[DFT (PBEsol)] MgPbSSe (R3m, #160) (remark: doubtful): static dielectric constant κ = 39
[DFT (PBEsol)] GaPt2SiZn4 (P-62m, #189): calculated energy band gap = 0.0 eV
[r2SCAN meta-GGA] Ti2Rh2CoCuAl2 (P-4m2) (remark: without LO-TO splitting): top zone-centre optical mode = 358 cm-1
[r2SCAN meta-GGA] Ge3LaPd2RhY2 (Amm2, #38): cell volume per atom = 20 A^3/atom
[PBEsol0] InGa5AsSb5 (P3m1), +2.4% uniaxial strain along [0001]: calculated direct gap Eg,dir = 0.978 eV
[DFT (PBEsol)] Al2K2O2STe (Pmm2, #25): calculated energy band gap = 0.0 eV
[PET-OMat-S (machine-learned potential)] RuIr7 (Fm-3m): min. optical phonon freq. at Γ (imag. as negative) = 100.9 cm-1
[r2SCAN meta-GGA] YLuCu2In4 (Amm2): mass per unit volume = 8.407 g/cm3, mean nearest-neighbor separation = 2.772 Å, lattice constant a = 7.219 Å, lattice parameter b = 4.372 Å, c lattice constant = 10.64 Å, average nearest-neighbor distance at the 9-coordinate Cu site = 2.858 Å
[rev-vdW-DF2] Br4NbOTl (C2, #5), (010) plane strained biaxially by +1.6%: directional harmonic mean hole mass ⟨1/mh*⟩⁻¹ = 0.576 m0, strain energy per atom = 1.320 meV/atom, average in-plane stress (tensile positive) = 0.544 GPa
[HSE06 hybrid DFT] Cu2GeTe3 (Imm2, #44) (remark: doubtful: it includes the strain energy of another functional's geometry): structural energy difference relative to the Cc form = 1.20 meV/atom
[DFT (PBEsol)] AsNa9Te3 (Pm-3m, #221): G_VRH = 13.13 GPa, polycrystalline Young's modulus (Hill) = 32.66 GPa, stiffness matrix element C11 = 33.57 GPa, stiffness matrix element C12 = 15.09 GPa, stiffness matrix element C44 = 16.61 GPa
[B3PW91] GeAsS3 (C2/m): calculated direct gap Eg,dir = 2.799 eV, optical transition energy (median) = 5.365 eV